Simulation summary

Compound	Space group	System	Functional	Remark	Result
hexagonal Co (cobalt metal)	No. 194	cleavage fracture on a (0001) plane decorated with Ag_Co substitutional defects, 4.78 Ag per nm² or 1 per 4 primitive cells of the plane, neutral cell, cut between atomic planes 1.98 Å apart, with Ag on the relaxed surface after cleaving	DFT-PBEsol	-	Bader charge on Ag -0.22 e; shortest silver-cobalt distance 2.538 Å; signed perpendicular distance Δz of Ag above the outermost atom of the host 0.64 Å; magnetic moment on the Ag atom 0.06 μB
one Ag atom on free-standing pristine monolayer 1T-HfS2	-	where it lands	r2SCAN+rVV10	-	Bader charge of Ag 0.55 e; distance of closest approach between Ag and S atoms 2.55 Å; distance of closest approach between Ag and Hf atoms 3.05 Å
interstitially incorporated Ag in amorphous Ti42C17N41	-	relaxed from the largest voids, mean over sites	DFT-r2SCAN	a learned potential made the glass	Q_B(Ag) at the TS of the lowest-E_a hop 0.37 e; V_B(Ag) at the TS of the lowest-E_a hop 17.5 Å³; magnetic moment of Ag at the saddle point of the jump with the lowest migration barrier 0.0 μB; first-neighbor distance of Ag at the saddle of the hop with the lowest activation energy 2.15 Å
single Ag adatom on free-standing monolayer h-BN with one B monovacancy under 2% biaxial tensile strain	-	where it lands	r2SCAN+rVV10	-	Bader charge of Ag 0.79 e; Hirshfeld spin moment of Ag 0.47 μB; net spin moment 2 μB; distance of closest approach between Ag and N atoms 2.08 Å
an extra Ag atom in amorphous W36Si14N50	-	relaxed from the largest voids, mean over sites	DFT-r2SCAN	a learned potential made the glass	Q_B(Ag) at the TS of the lowest-E_a hop 0.36 e; V_B(Ag) at the TS of the lowest-E_a hop 17.2 Å³; magnetic moment of Ag at the saddle point of the jump with the lowest migration barrier 0.0 μB; first-neighbor distance of Ag at the saddle of the hop with the lowest activation energy 2.13 Å
cubic TaC (tantalum monocarbide)	No. 225	Ag diffusion by exchange with a vacancy, on C's site, paired with a vacancy of C	DFT-r2SCAN	-	net Bader charge of the Ag atom in the transition state -0.70 e; μ(Ag) at the transition state 0.0 μB; saddle-point relaxation volume 18.4 Å³; shortest Ag–C separation in the transition-state geometry 2.11 Å; shortest Ag–Ta separation in the transition-state geometry 2.47 Å
cubic TiC (titanium monocarbide)	No. 225	Ag replacing C	DFT-r2SCAN	-	Bader charge on Ag -0.56 e; magnetic moment on the Ag atom 0.0 μB; relaxation volume ΔV_rel 15.6 Å³; shortest silver-titanium distance 2.43 Å; shortest silver-carbon distance 3.06 Å
lone silver adatom on suspended monolayer graphene with a subnanometre one-ring pore (six C atoms removed) whose 6 edge atoms are each capped by one hydrogen atom	-	where it lands	r2SCAN+rVV10	-	Bader charge of Ag 0.10 e; Hirshfeld spin moment of Ag 0.66 μB; net spin moment 1 μB; distance of closest approach between Ag and C atoms 2.41 Å
cubic Ir (iridium)	No. 225	Ag solute atom at an Ir lattice site, coherent TB on (111),	DFT-r2SCAN	-	Bader charge of Ag at the site nearest the fault plane 0.19 e; nearest-neighbour distance of Ag at the site closest to the fault plane 2.757 Å; Bader charge on Ag in the bulk-like region far from the fault 0.20 e; d_NN(Ag) far from the fault 2.754 Å; relaxation volume Ω_rel in the bulk-like region distant from the fault 2.3 Å³
cubic Al (aluminium)	No. 225	Ag solute atom at an Al lattice site, coherent TB on (111),	r2SCAN (VASP)	-	Bader charge of Ag at the site nearest the fault plane -1.2 e; minimum Ag–Al separation for the site nearest the fault plane 2.831 Å; distance of the Ag atom from its nominal position when occupying the site nearest the fault plane 0.00 Å; Bader charge on Ag in the bulk-like region far from the fault -1.2 e; shortest Ag–Al bond length far from the fault 2.828 Å; Ag off-site displacement (far from the fault plane) 0.00 Å
Mo	Im-3m	Ag on Mo's site	DFT-r2SCAN	-	Bader charge on Ag -0.61 e; magnetic moment on the Ag atom 0.0 μB; relaxation volume ΔV_rel 1.1 Å³; shortest silver-molybdenum distance 2.79 Å
tetragonal Ti2CN	No. 141	Ag hopping between interstitial positions, an ordered alloy	DFT-r2SCAN	-	Q_Bader(Ag), lowest-energy state -0.59 e; magnetic moment of Ag in the lowest-energy state 0.0 μB; defect relaxation volume in the ground state 25.1 Å³; nearest silver-carbon separation in the lowest-energy state 2.24 Å; nearest silver-titanium separation in the lowest-energy state 2.39 Å
single silver atom on free-standing monolayer 1H-MoS2 with O in place of both S atoms of one column	-	where it lands	r2SCAN+rVV10	-	Bader charge of Ag 0.35 e; Hirshfeld spin moment of Ag 0.41 μB; net spin moment 1 μB; distance of closest approach between Ag and O atoms 2.45 Å; distance of closest approach between Ag and S atoms 2.72 Å
an extra Ag atom in amorphous As2Se3	-	charge 0, mean over cells' lowest sites	DFT-r2SCAN	a learned potential made the glass; charge or spin leaves the guest in some cells; the guest binds to a flaw of the glass in some cells	Bader charge of Ag 0.34 e; net spin moment 1 μB
TiN	Fm-3m	Ag migration by the interstitial mechanism	DFT-r2SCAN	-	net Bader charge of the Ag atom in the transition state 0.28 e; μ(Ag) at the transition state 0.0 μB; saddle-point relaxation volume 26.9 Å³; shortest Ag–N separation in the transition-state geometry 1.93 Å; shortest Ag–Ti separation in the transition-state geometry 2.20 Å
lone Ag atom on a substrate-free pristine 1H-WSe2 single layer	-	where it lands	r2SCAN+rVV10	-	Bader charge of Ag 0.12 e; Hirshfeld spin moment of Ag 0.55 μB; net spin moment 1 μB; distance of closest approach between Ag and Se atoms 2.88 Å